DFT (PBEsol) run on Pd5Se (space group P-1) finished: volume = 15 Å^3/atom
DFT (r2SCAN) run on Ba2Sr2Ga12Al3In (space group I4mm) finished: volume = 22 Å^3/atom
DFT (r2SCAN) run on MgCdZn2Te4 (space group P3m1) finished: volume = 31 Å^3/atom
DFT (r2SCAN) run on CrRu5Si4 (space group P4/mmm) (remark: not the ground state) finished: volume = 13 Å^3/atom
DFT (PBEsol) run on CaMgCu (space group P21/c) finished: volume = 22 Å^3/atom
MACE-MPA-0 (machine-learned potential) run on bismuth metasilicate (space group Cmc21) finished: volume = 15 Å^3/atom
PET-MAD-S 1.6 (machine-learned potential) run on RbK2I3 (space group P-3m1) finished: volume = 46 Å^3/atom
DFT (LDA) run on Mg2Al2S2Se3 (space group P-3m1) finished: volume = 21 Å^3/atom
hybrid DFT (HSE06) run on Au3VSe4 (space group P-43m) finished: volume = 28 Å^3/atom
rev-vdW-DF2 run on SbAsSSe2 (space group Cm) finished: volume = 24 Å^3/atom
r²SCAN+D3(BJ) run on CuC4NH3I (space group P-1) finished: volume = 13 Å^3/atom
HSE12 run on RbNa2Au3Sb2 (space group R-3m) finished: volume = 28 Å^3/atom
DFT (r2SCAN) run on SnGe4Si (space group Cm) finished: volume = 24 Å^3/atom
vdW-DF run on YNbSe4 (space group I41/a) finished: volume = 28 Å^3/atom
r²SCAN+D3(BJ) run on Ti6SiC2F6 (space group P-31m) finished: volume = 12 Å^3/atom
PET-OMat-S (machine-learned potential) run on Au2CuZn4 (space group R-3m) finished: volume = 16 Å^3/atom